{"compound": "Ga₃N₂P", "space_group": "R3, rhombohedral", "system": "point defect Oᵢ⁰, 24-atom cell, from the pure elements", "method": "MS1", "remark": "doubtful: it includes the strain energy of another functional's geometry", "formation energy [eV]": -0.6}
{"compound": "Y₂Sc₅GaN₈", "space_group": "C222, orthorhombic", "system": "point defect V_Sc⁰ (site 1 of 4), 32-atom cell, from the pure elements", "method": "DFT (LDA)", "remark": "doubtful: it includes the strain energy of another functional's geometry", "formation energy [eV]": 8.9}
{"compound": "CaSn₂S₅(010) surface", "space_group": "P1̄, triclinic", "system": "12.8 Å film", "method": "HISS", "calculated band gap Eg [eV]": 2.2}
{"compound": "Ti₄CuSi₄", "space_group": "C2/m, monoclinic", "method": "DFT-PBEsol", "D(E) averaged from about 0.4 eV below to about 0.4 eV above EF [states/eV per atom]": 0.481}
{"compound": "Ba₂ZnO₃", "space_group": "C2/c, monoclinic", "system": "point defect Co_Zn, 1 in 4", "method": "HISS", "calculated largest Eg near the Fermi energy [eV]": 4.477, "calculated energy gap between occupied and unoccupied states [eV]": 4.477, "total spin magnetic moment of the cell [μB]": 3, "maximum spin magnetic moment on a single atom [μB]": 2.559}
{"compound": "MgSc6Cu5", "space_group": "Cmmm", "system": "neutral Sc-on-Cu antisite (site 3 of 3), 36-atom cell", "method": "DFT (r2SCAN)", "mean outward displacement of first-shell atoms from the defect site [Å]": 0.160, "maximum host-atom displacement [Å]": 0.237}
{"compound": "thortveitite-type cobalt pyrophosphate", "method": "PBEsol+SOC", "net spin moment [μ_B/atom]": 0.5}
{"compound": "NiAg₈In₅", "space_group": "Pm, monoclinic", "system": "point defect V_In⁰ (site 5 of 5), 28-atom cell, from the pure elements", "method": "SevenNet-l3i5 (machine-learned potential)", "formation energy [eV]": 0.5}
{"compound": "Mg₄Pt₄Zn₃In", "space_group": "P4̄3m, cubic", "method": "DFT-PBEsol", "remark": "doubtful", "D(E) averaged from about 0.4 eV below to about 0.4 eV above EF [states/eV per atom]": 0.375, "formation energy referenced to the F4̄3m phases of MgPtIn and MgPtZn [meV/atom]": 20.20}
{"compound": "Ti4GaGeN2", "space_group": "P-6m2", "method": "DFT-PBEsol", "atomic volume [Å3/atom]": 13}
{"compound": "HfRuSi(100) surface", "space_group": "Pnma, orthorhombic", "system": "9.5 Å film", "method": "BLYP", "calculated band gap Eg [eV]": 0.0}
{"compound": "Fr₂PdH₆(110) surface", "space_group": "Fm3̄m, cubic", "system": "9.6 Å film", "method": "MS1", "calculated band gap Eg [eV]": 3.9}
{"compound": "Mg₂CdZnSe₄(100) surface", "space_group": "I4̄2m, tetragonal", "system": "5.9 Å film", "method": "DFT-PBEsol", "E_surf [J m-2]": 1.0}
{"compound": "V₄AuSiC₂", "space_group": "P6̄m2, hexagonal", "method": "DFT (r2SCAN)", "D(E) averaged from about 0.2 eV below to about 0.2 eV above EF [states/eV per atom]": 0.648}
{"compound": "Cs₂TlCl₅(100) surface", "space_group": "I4mm, tetragonal", "system": "11.6 Å film", "method": "DFT (LDA)", "calculated band gap Eg [eV]": 2.3}
{"compound": "HfAuAl", "space_group": "P-6m2", "method": "SCAN+rVV10", "remark": "doubtful", "D(E) averaged from about 0.4 eV below to about 0.4 eV above EF [states/eV per atom]": 0.463}